Calculated properties

Crystal; Symmetry; Case; Method; Remark; Result
the gas-phase dissociative ionization e⁻ + RuH2(CO)3 → RuH2(CO)2⁺ (rearranged) + CO + 2 e⁻; -; -; ωB97M-V//ωB97X-D3(BJ); "not checked against measurements; unsure, as CCSD(T) disagrees"; thermochemical reaction threshold ΔE(0 K) 9.43 eV
wurtzite GaN with Mg on 12.5% of the cation sites and compensating vacancies on 4.17% of the N sites; -; zero external stress, random alloy modelled by one Ga42Mg6N46 SQS, no domain walls; r2SCAN+rVV10; -; "clamped-ion piezoelectric constant e33 -0.69 C m⁻²; e33 (internal-strain contribution) 1.74 C m⁻²; clamped-ion elastic stiffness constant c33 409 GPa"
free-standing h-BN monolayer with one hexagonal ring removed and its 6 rim atoms each terminated with one H, plus one Li adatom; -; -; r2SCAN+rVV10; not checked against measurements; barrier to cross the sheet from its landing position 0.49 eV
an O vacancy near the interface of amorphous SiO2 on amorphous InGaZnO4 (model 2); -; 6.4 Å into the amorphous InGaZnO4 from interface 2, total charge +1, reaction: H in the O vacancy → the vacancy + H on a nearby anion; HISS; "one path at one site in one model; not checked against measurements"; "E_a,fwd 2.18 eV; E_a,rev 1.57 eV; total-energy change from initial to final state 0.61 eV"
amorphous hydrogenated silicon carbonitride (a-SiCN:H) containing 39 at.% hydrogen (Si36N22C28H54 model); -; reaction Si-H + HCl → Si-Cl + H2 of one molecule with one Si-H bond, for a single site chosen for its low-energy transition state, bond length 1.49 Å, the Si under attack bound to 1 H, 1 N and 2 C and the departing H to 1 Si; rev-vdW-DF2 on r2SCAN+rVV10 geometries; "the same calculation in r2SCAN+rVV10 missed its lab check on reaction energies; the glass is a bond-switching model"; reaction energy (relative to the gas-phase molecule and pristine glass, by-product in the gas phase, negative if exothermic) -1.11 eV
Ag at the Mo(110)/TiN(111) coincidence interface with Ti-terminated TiN; -; 1 solute per 0.98 nm², 14:13 surface unit cell match, twist angle 0.8°, TiN strain 0.2% and -2.7%; r²SCAN; "this method missed its lab check; an idealized interface, with no sites tried inside the TiN"; "solute-induced change in the work of separation per solute atom in the Rice-Wang model, solute on the Mo side after fracture (negative = embrittling) -0.97 eV; work of separation with solute minus that without, per area (solute on the Mo side of the fracture) -0.16 J m⁻²"
gaseous Zn(SiCl3)Cl⁻; -; doublet, anion of: chloro(trichlorosilyl)zinc; ωB97X-D3(BJ); -; "d(Zn–Si) 2.468 Å; r(Zn-Cl) (center to ligand) 2.255 Å; angle Cl-Zn-Si 119 deg"
model native oxide of W: a-WO3, 4.1 OH nm⁻²; -; reaction O-H* + Ru(dmpd)2 → O-Ru(dmpd)* + Hdmpd (Ru(dmpd)2 = bis(2,4-dimethylpentadienyl)ruthenium), supercell area 1.46 nm², p_gas = 10 Pa; transition-state theory on optB88-vdW//r2SCAN+rVV10; "r2SCAN+rVV10 missed its lab check on sticking probabilities; a lower path may exist; one patch of a glass that a learned potential made; the saddle may be that of another motion"; "log10 of the site-normalised net rate (s⁻¹) at 150 °C, parallel reactions not considered 4.2; log10 of the site-normalised net rate (s⁻¹) at 250 °C, parallel reactions not considered 4.1; log10 of the site-normalised net rate (s⁻¹) at 350 °C, parallel reactions not considered 4.1; log10 of the site-normalised net rate (s⁻¹) at 450 °C, parallel reactions not considered 4.1"
diffusion of the Si self-interstitial along the Σ11 (113)[1-10] symmetric tilt grain boundary in fluorite NiSi2; -; -; RPBE; "not checked against measurements; the defect's lowest form includes an antisite, and might come apart"; "migration barrier along the easiest direction, referenced to bulk 0.19 eV; migration barrier in the easiest direction minus the bulk's, plus the segregation energy -2.64 eV"
surface reaction CH3NCH2_ads → CH3N_ads + CH2_ads on Al3Ta(110), Al termination; -; -; optB88-vdW//rev-vdW-DF2; not checked against measurements; energy change of the surface reaction, each species adsorbed on its own -0.82 eV
alpha-Al2O3; R-3c; interstitial O, charge +2, spin 1, about C1 symmetry, nucleus: O with 1 O at 1.33 Å and 1 Al at 1.87 Å, part of the defect and with the most spin; r2SCAN on HSE06 geometries; "a lower, rearranged state exists; the ground state is unsure; in a test radical the isotropic part was over 25% off the all-electron value"; "isotropic hyperfine parameter a for ¹⁷O -66.0 MHz; A_dip(¹⁷O) (A∥ = A_iso + 2A_dip) -30.0 MHz"
the gas-phase reaction SbMe2(vinyl) → SbMe2 + vinyl; -; -; ωB97M-V//PBE0-D3(BJ); not checked against measurements; "bond dissociation enthalpy, ΔH_298 280.9 kJ/mol; Gibbs free energy of reaction at 298 K and 1 bar 229 kJ/mol; Gibbs free energy of reaction at 500 K and 1 bar 194 kJ/mol; Gibbs free energy of reaction at 700 K and 1 bar 158 kJ/mol"